DFT results

[optB88-vdW//rev-vdW-DF2] cyclo[C(CC)CCCHCHCH]* → CCHCHCHC(C)CC* on Mo(321) (remark: not checked against measurements): reaction energy (each species adsorbed separately) = 0.21 eV
[r2SCAN] N occupying the oxygen site in a-InGaZnO4, O site originally coordinated by Ga (1.92 Å) and three Zn (1.94, 1.99 and 2.06 Å) (remark: a learned potential made the glass; not checked against measurements, and a related check on crystals missed; a single hole may be bound too weakly; one site in one model): transition level below conduction band (+1/0) = 1.21 eV, transition level below conduction band (0/-1) = 0.87 eV, transition level above valence band (+1/0) = 0.17 eV, transition level above valence band (0/-1) = 0.51 eV